Simulation summary

Within r2SCAN, a (1 0 0)-oriented Cu2SiTe3 surface (Imm2) (8.4 Å thin film) is found to have a surface energy of 0.3 J/m^2.
Within PBEsol+DMFT, Al substituting for Fe in cubic BaFeO3 (Pm-3m) (1 in 7) is found to have a maximum long-time d-shell magnetic moment in the paramagnetic phase of 3.681 μ_B and a maximum equal-time d-shell moment of 3.842 μ_B.
Within r2SCAN, a (10-10)-oriented TiSc2B6 surface (P6/mmm) (13.9 Å thin film) is found to have an electronic DOS in a window of about ±0.2 eV centered on the Fermi energy of 0.304 states/eV per atom.
Within HSE06, K substituting for Sr (KSr) (14-fold site) in Bi3Sr5 (P6_3/mcm) (1 of 20 replaced) (remark: doubtful: a missing or small moment may come from starting with too little spin, or none) is found to have a substitution energy of 0.6 eV.
Within LDA, As substituting for Nb in fergusonite YNbO4 (C2/c) (1 in 4) (remark: doubtful: it includes the strain energy of another functional's geometry) is found to have a substitution energy of 5.5 eV.
Ge3Si3N8 (P-6) was studied in TASK, where its calculated maximum gap around the Fermi energy equals 4.632 eV and its calculated HOMO-LUMO energy gap ΔE_HL equals 4.632 eV.
Within PBEsol, a (1 0 0)-oriented Ga3CuNd surface (I4mm) (4.2 Å thin film) (remark: doubtful) is found to have an electronic DOS in a window of about ±0.2 eV centered on the Fermi energy of 1.568 states/eV per atom.
Within r2SCAN, a (11-20)-oriented ScRbTe2 surface (P6_3/mmc) (8.5 Å thin film) is found to have an E_vac − E_VBM of 4.5 eV.
Within HSE06, Mn3ScS4 (Pm-3m) (remark: not the ground state) is found to have an electronic DOS in a window of about ±0.4 eV centered on the Fermi energy of 0.141 states/eV per atom, a spin polarisation in the vicinity of the Fermi level of -91.53 % and a maximum spin magnetic moment on a single atom of 4.475 μ_B.
Within r2SCAN, a (0 1 0)-oriented LaO2 surface (Immm) (13.2 Å thin film) is found to have a calculated lowest direct band-gap energy E_dir of 3.565 eV.
Within rVV10, TaZr2S5Te (Cm) is found to have a bulk modulus B of 34 GPa.
chromium thiophosphate (C2/m) was studied in M06-2X, where its net magnetic moment μ equals 0.5 μB/atom.
a (11-20)-oriented GaPdSrBa surface (R3m) (4.4 Å thin film) was studied in MVS, where its work function Φ equals 2.6 eV.
a (1 0 0)-oriented Ag5MgSr surface (I-4m2) (3.6 Å thin film) was studied in r2SCAN, where its electronic DOS in a window of about ±0.2 eV centered on the Fermi energy equals 0.377 states/eV per atom.
AgAuSnS2Te (Cc) was studied in PET-OMAD-S+D3(BJ) (machine-learned potential), where its mean atomic volume equals 24 Å³/atom.
Cu3LaP2 (C2/m) was studied in MACE-MPA-0 (machine-learned potential), where its E_form equals -0.6 eV/atom.